[PBE0-D3(BJ)/SMD//B3LYP-D4 with no outer waters and a literature proton hydration energy] reaction [La(C2H3O2)(H2O)8]²⁺ ⇌ [La(C2H3O2)(OH)(H2O)7]⁺ + H⁺ in aqueous solution, ligand, in any protonation state: acetate (remark: the same calculation in ωB97M-V/SMD missed its lab check; the method's mean absolute error on like measurements is 4.1 log units): pKa at 25 °C = 13.3
[ωB97M-V/C-PCM//B3LYP-D4] hydrolysis of the Si–N bond in the silicon nitride cluster model Si(OH)3-NHSiH3 by water in aqueous solution, microsolvated by 2 additional waters, in pure water, associative channel (remark: this method missed its lab check; the change with temperature is unreliable; ωB97M-V's Si-N barriers are far below those from measured etch rates): log10 of the Eyring rate per bond in s⁻¹ (80 °C, in pure water) = -2.9, log10 of the Eyring rate per bond in s⁻¹ (160 °C, in pure water) = -1.8
[PBEsol on HSE06 geometries] rutile (TiO2), Ir_Ti, charge +2, spin 3/2, about D2h symmetry: net spin on all the Ir atoms = 1.35 electrons, net spin on all the O atoms = 1.55 electrons, net spin on all the Ti atoms = 0.10 electrons
[HSE06 on r2SCAN geometries] amorphous In-Ga oxide (In:Ga = 3:1), O vacancy with one H 3.2 Å away (charge 0; as H on metal; the missing O was bonded to 4 In; the metals nearest to the vacant site are In at 1.9 Å, In at 2.0 Å, In at 2.4 Å, In at 3.8 Å and In at 3.8 Å) (remark: not checked against measurements; a learned potential made the glass; it may ionize in a larger cell; this form is never the stable one in HSE06): standard deviation of the whole ESR pattern from In, Ga and H hyperfine splittings = 462.7 mT, standard deviation of the whole ESR pattern from In, Ga and H hyperfine splittings (without the nucleus that adds most) = 62.8 mT, participation ratio of the spin (as a share of a cell of about 180 atoms) = 0.042
[DFT-HSE06] alpha-Al2O3, nearest-neighbor C_Al–V_O pair, M_tot = 0 μ_B at q = +3, M_tot = 1 μ_B at q = +2, metastable state at q = +2 (remark: it has rearranged away from the named sites; one charge is never the lowest (negative U); an unsure charge correction; such barriers missed their lab check, and real ones can be far lower): Marcus capture barrier (electron capture at charge +3) = 0.79 eV, classical capture barrier from the configuration-coordinate curves (hole capture at charge +2) = 0.80 eV, Marcus capture barrier (hole capture at charge +2) = 0.77 eV
[r2SCAN on r2SCAN+rVV10 geometries] isolated slab with 6 metal-atom layers built from bulk P42/nmc ZrO2 in the (101) orientation, 1 Ta replacing Zr plus 1 N replacing O per 45 Å² cell, dopants in the surface cation layer, no adsorbates, indices w.r.t. the 3.6 × 3.6 × 5.2 Å cell (remark: not checked against measurements): solution energy (taking up monoclinic TaON and giving off monoclinic ZrO2) = 0.367 eV per Ta, change on doping in the vacuum-level step (face near the dopants minus far face) = -0.10 eV
[TASK on r2SCAN geometries] hexagonal InN (P63mc) in which Sn substitutes for 2.78% of the In (dopant concentration 8.9×10²⁰ cm⁻³), without spin-orbit coupling, periodic arrangement of neutral dopant atoms, undoped bulk r2SCAN cell dimensions (remark: not checked against measurements): Fermi level above the conduction band edge (undoped host with as many electrons in rigid bands) = 1.530 eV, density of states at the Fermi level (undoped host with as many electrons in rigid bands) = 1.5e+21 per eV per cm³
[DFT-PBEsol] m-ZrO2, As_O, O_3c site, defect charge +5, As relaxed to an interstitial-like position next to the vacated site: distance from As to Zr (the 2nd nearest Zr among the neighbors of As and of its starting site) = 3.00 Å, stretching force constant between As and Zr (the 2nd nearest Zr among the neighbors of As and of its starting site) = 5.6 eV/Å², distance from As to Zr (the 3rd nearest Zr among the neighbors of As and of its starting site) = 3.18 Å, stretching force constant between As and Zr (the 3rd nearest Zr among the neighbors of As and of its starting site) = 3.1 eV/Å², distance from As to O (the 6th nearest O among the neighbors of As and of its starting site) = 3.20 Å, stretching force constant between As and O (the 6th nearest O among the neighbors of As and of its starting site) = -0.7 eV/Å²
[optB86b-vdW on r2SCAN geometries] Ti5Si3 (P6_3/mcm, No. 193), dissolved Zr, element-rich limits at μ_i = μ_i(pure element) or where a vacancy formation energy reaches zero, other compounds neglected (remark: the same calculation in r2SCAN missed its lab check; this route is in doubt): equilibrium activation energy of diffusion by Ti vacancies, from its most stable site (Ti-rich) = 5.60 eV, equilibrium activation energy of diffusion by Ti vacancies, from its most stable site (Si-rich) = 4.36 eV
[DFT (LDA)] tetragonal (P42/nmc) HfO2 with Sr on 6.25% of the cation sites and W on 6.25% of the cation sites, stress-free, one quasi-random Hf28Sr2W2O64 cell (remark: the same calculation in r2SCAN+rVV10 missed its lab check; the tetragonal cell is distorted, and is tetragonal only on average): mean static permittivity (at fixed strain) = 28.0, lowest principal static permittivity (at fixed strain) = 24.4, middle principal static permittivity (at fixed strain) = 28.1, highest principal static permittivity (at fixed strain) = 31.5
[DFT-PBEsol] diffusion of the interstitial H along the coincidence interface of Al3Sc(111) with Ru(0001), surface cell ratio 3:13, misorientation 16.1°, Ru strain ε1 = 2.7%, ε2 = 2.7% (remark: the same calculation in r2SCAN missed its lab check; an idealized interface): segregation energy from the same defect in bulk Al3Sc (negative if bound) = -0.65 eV
[r2SCAN ΔSCF on r2SCAN+rVV10 geometries] Pt(111) (clean surface), Cl atom (bonded to 3 Pt of the surface) of adsorbed atomic Cl, adsorbate coverage of 0.94 per nm²: core-level Cl 2p3/2 binding energy (from the Fermi level, calibrated to one measured line) = 198.48 eV
[r2SCAN+rVV10] one Mo adatom on the Ti(0001) surface biaxially compressed by 3% (remark: not checked against measurements; probably depends on the cell's size; functionals disagree on its spin; the clean slab's structure differs between functionals): hopping diffusion barrier in the easiest direction = 0.040 eV
[r2SCAN with half a core hole] amorphous InGaZnO_x (In/Ga/Zn molar ratio 3/1/2), O atom (neighbours Ga at 1.89 Å (which has 4 O), Zn at 2.06 Å (6 O), Ga at 2.12 Å (5 O), In at 2.14 Å (5 O)), defect-free, melt-quenched sample 6, broadened by 1 eV, energy scale aligned to the experimental peak of ZnO (remark: such values missed their lab check; a learned potential made the glass): onset of the O K-edge absorption (where the cross-section reaches 0.25 Mb) = 532.24 eV, centroid of the O K-edge absorption (over 528 to 548 eV) = 539.12 eV, peak energy of the O K-edge absorption (1st of 4 peaks) = 535.2 eV, peak energy of the O K-edge absorption (2nd of 4 peaks) = 537.4 eV, peak energy of the O K-edge absorption (3rd of 4 peaks) = 539.2 eV, peak energy of the O K-edge absorption (4th of 4 peaks) = 545.9 eV
[optB88-vdW//rev-vdW-DF2] reaction MoH2Cp2(g) + 1/3 NH3(g) → Mo(s) + 1/4 CH2CHCCH(g) + 3 CH3CCH(g) + 1/6 N2(g) (remark: this method missed its lab check, putting depositions too far uphill): electronic reaction energy = 4.48 eV, reaction free energy with each gas at 1 bar (200 °C) = 2.31 eV, reaction free energy with each gas at 1 bar (300 °C) = 1.87 eV, reaction free energy with each gas at 1 bar (400 °C) = 1.44 eV
[TASK] a Ga vacancy near the interface of SiO2 on GaN(1-100), 1.5 Å into the GaN from interface 2, at a site bonded to 4 N (remark: one site in one model; not converged with the cell's size; the same calculation in HSE06 missed its lab check): transition level above valence band of GaN (-2/-3) = 2.18 eV